First-principles data

Compound  Case  Functional  Remark  Result
Ru(0001) surface with a 1/4 ML p(2×2) oxygen adlayer in hcp hollow sites  C atom (bonded to O and 2 C; one of 2 alike) of intact adsorbed acetylacetone (enol), adsorbate coverage of 0.99 per nm²  r2SCAN ΔSCF on r2SCAN+rVV10 geometries  its lab check passed, but had no case like this  core-level C 1s binding energy (from the Fermi level, calibrated to one measured line) 285.87 eV
interface between fcc Cu(111) and B20-type RhSi(001)  sequence from the lowest layer up, 15:4 near-coincidence of surface cells, strains within 2.4%, 6° rotation between one crystal's close-packed rows and the next's  DFT-r2SCAN  an idealized interface  net Bader charge per area of the lower Cu 0.4 e/nm²; net Bader charge per area of the upper RhSi -0.4 e/nm²